DFT results

MgHgZnTe3 in Imm2, +1.8% shear strain between [010] and [001]
functional: MACE-MPA-0+D3(BJ) (machine-learned potential)
energy relative to the unstrained cell: 0.689 meV/atom
shear stress: 0.378 GPa

Ag1 Cl1 K2 in Cmcm, no. 63, [001]–[100] shear strain: +2.25%
functional: MACE-MPA-0 (machine-learned potential)
energy relative to the unstrained cell: 0.360 meV/atom
shear stress: 0.146 GPa

Au1 Cu3 S2 in R32, no. 155, +4.5% [0001] uniaxial strain
functional: SevenNet-l3i5 (machine-learned potential)
energy relative to the unstrained cell: 3.282 meV/atom
uniaxial stress, positive in tension: 1.010 GPa

Na2CdBr4 in Cmmm, -1.5% uniaxial strain along [001]
functional: SevenNet-l3i5 (machine-learned potential)
energy relative to the unstrained cell: 0.589 meV/atom
uniaxial stress, positive in tension: -0.410 GPa